Compound  Space group  Case  Method  DOS within ~0.4 eV of E_F [states/eV per atom]
Bi2Ti6As  P31m  neutral As-on-Bi antisite defect (As_Bi), periodic cell with 27 atoms  DFT (r2SCAN)  0.876
MnAl6  Cmcm  Ag substituting for Al (site 2 of 3), 1 in 24  HISS  0.200